Computed values

Compound & Case & Functional & Remark & Result \\
\hline
a-InGaZnO (In:Ga:Zn = 4:2:3) & O atom (bonded to 1 In and 2 Zn; 3.52 Å from the defect) at an O vacancy holding one H (charge +1; as H on metal; the missing O was bonded to 3 In; nearest metals In at 2.0 Å, In at 2.2 Å, In at 2.2 Å, Ga at 3.0 Å and Zn at 3.1 Å) & LAK on r2SCAN geometries & such values missed their lab check; a learned potential made the glass & ¹⁷O quadrupole coupling constant (C_Q) 3.85 MHz \\
low-density amorphous InGaZnO$_4$ (5.53 g/cm³) & O atom (bonded to 1 In, 1 Ga and 1 Zn at 1.84 to 2.09 Å), defect-free, quenched sample 7 & r2SCAN & such values missed their lab check; a learned potential made the glass & ¹⁷O quadrupole coupling constant (C_Q) 3.87 MHz; η$_Q$ 0.08 \\
In$_2$O$_3$ in the amorphous phase & O atom (bonded to 4 In; 3.63 Å from the defect) at an O vacancy holding two H (charge +2; as one H on metal and a hydroxyl; the missing O was bonded to 4 In; nearest metals In at 2.1 Å, In at 2.5 Å, In at 2.8 Å, In at 2.9 Å and In at 3.5 Å) & LAK on r2SCAN geometries & such values missed their lab check; a learned potential made the glass & ¹⁷O quadrupole coupling constant (C_Q) -1.67 MHz \\
a-InGaZnO (In:Ga:Zn = 2:1:2) & O atom (bonded to 1 In, 2 Ga and 1 Zn; 3.33 Å from the defect) at an O vacancy holding one H (charge -1; as H on metal; the missing O was bonded to 2 In, 1 Ga and 1 Zn; nearest metals Zn at 1.9 Å, In at 2.0 Å, In at 2.5 Å, Ga at 2.6 Å and Zn at 3.2 Å) & r2SCAN & such values missed their lab check; a learned potential made the glass; metals trap two of the electrons, and in HSE06 such forms are almost never as stable as charge +1 & ¹⁷O quadrupole coupling constant (C_Q) -3.56 MHz; η$_Q$ 0.51 \\
a-InGaZnO (In:Ga:Zn = 4:1:1) & O atom (bonded to 3 In at 2.06 to 2.19 Å), defect-free, quenched sample 4 & r2SCAN with semicore states & such values missed their lab check; a learned potential made the glass & ¹⁷O quadrupole coupling constant (C_Q) 4.97 MHz \\
a-GaZnO (Ga:Zn = 1:1) & O atom (bonded to 1 Ga and 3 Zn; 3.11 Å from the defect) at interstitial H (charge -1; as a hydroxyl; nearest metals Ga at 2.4 Å, Zn at 2.4 Å, Zn at 2.7 Å, Zn at 3.1 Å and Zn at 3.2 Å) & r2SCAN & such values missed their lab check; a learned potential made the glass; metals trap two of the electrons, and in HSE06 such forms are almost never as stable as charge +1; includes a lasting rearrangement of the glass & ¹⁷O quadrupole coupling constant (C_Q) -1.85 MHz; η$_Q$ 0.34 \\
a-InGaZnO (In:Ga:Zn = 5:1:3) & O atom (bonded to 2 In and 2 Zn; 3.48 Å from the defect) at an O vacancy holding one H (charge +1; as H on metal; the missing O was bonded to 3 In and 1 Zn; nearest metals In at 2.0 Å, In at 2.2 Å, Zn at 2.2 Å, In at 2.7 Å and In at 3.5 Å) & LAK on r2SCAN geometries & such values missed their lab check; a learned potential made the glass; the sign means little, as η is near 1 & ¹⁷O quadrupole coupling constant (C_Q) -3.06 MHz \\
a-InGaZnO (In:Ga:Zn = 1:3:6) & O atom (bonded to 1 In and 3 Zn; 2.82 Å from the defect) at interstitial H (charge -1; as a hydroxyl; nearest metals Zn at 2.4 Å, Zn at 2.4 Å, Zn at 2.6 Å, Ga at 2.7 Å and Ga at 2.8 Å) & LAK on r2SCAN geometries & such values missed their lab check; a learned potential made the glass; metals trap two of the electrons, and in HSE06 such forms are almost never as stable as charge +1; includes a lasting rearrangement of the glass & ¹⁷O quadrupole coupling constant (C_Q) -3.28 MHz \\
a-InGaO (In:Ga = 1:1) & O atom (bonded to 1 In and 2 Ga; 2.78 Å from the defect) at an O vacancy holding two H (charge 0; as two H on metals; the missing O was bonded to 2 In and 1 Ga; nearest metals Ga at 1.9 Å, In at 2.1 Å, In at 2.2 Å, Ga at 3.6 Å and In at 3.7 Å) & r2SCAN & such values missed their lab check; a learned potential made the glass & ¹⁷O quadrupole coupling constant (C_Q) 5.12 MHz; η$_Q$ 0.23 \\
amorphous In-Ga-Zn oxide (In:Ga:Zn = 2:1:1) & O atom (bonded to 1 Ga and 3 Zn at 1.88 to 2.11 Å), defect-free, quenched sample 7 & LAK on r2SCAN geometries & such values missed their lab check; a learned potential made the glass & ¹⁷O quadrupole coupling constant (C_Q) 2.67 MHz \\
a-InGaZnO (In:Ga:Zn = 2:3:1) & O atom (bonded to 2 In and 2 Ga; 3.59 Å from the defect) at interstitial H (charge -1; as a hydroxyl; nearest metals Zn at 2.5 Å, Ga at 2.6 Å, In at 2.8 Å, In at 2.9 Å and In at 3.0 Å) & HSE06 on r2SCAN geometries & such values missed their lab check; a learned potential made the glass; metals trap two of the electrons, and in HSE06 such forms are almost never as stable as charge +1; includes a lasting rearrangement of the glass; the sign means little, as η is near 1 & ¹⁷O quadrupole coupling constant (C_Q) -3.18 MHz \\
Ga$_2$O$_3$ in the amorphous phase & O atom (bonded to 3 Ga; 2.66 Å from the defect) at an O vacancy holding one H (charge +1; as H on metal; the missing O was bonded to 3 Ga; nearest metals Ga at 1.8 Å, Ga at 2.0 Å, Ga at 2.9 Å, Ga at 3.0 Å and Ga at 3.4 Å) & HSE06 on r2SCAN geometries & such values missed their lab check; a learned potential made the glass & ¹⁷O quadrupole coupling constant (C_Q) 6.92 MHz \\
a-GaZnO (Ga:Zn = 5:1) & O atom (bonded to 3 Ga; 2.13 Å from the defect) at an O vacancy (charge +2; the missing O was bonded to 4 Ga; nearest metals Ga at 1.9 Å, Ga at 2.1 Å, Ga at 2.2 Å, Ga at 2.4 Å and Ga at 3.6 Å) & r2SCAN & such values missed their lab check; a learned potential made the glass & ¹⁷O quadrupole coupling constant (C_Q) 7.42 MHz; η$_Q$ 0.20 \\
amorphous In-Ga-Zn oxide (In:Ga:Zn = 1:1:2) & O atom (bonded to 2 In and 2 Zn; 2.50 Å from the defect) at interstitial H (charge -1; as H on metal; nearest metals Zn at 1.7 Å, In at 2.1 Å, Zn at 2.3 Å, Ga at 2.6 Å and In at 3.2 Å) & r2SCAN & such values missed their lab check; a learned potential made the glass; usually not the lowest form at this charge & ¹⁷O quadrupole coupling constant (C_Q) -2.10 MHz; η$_Q$ 0.37 \\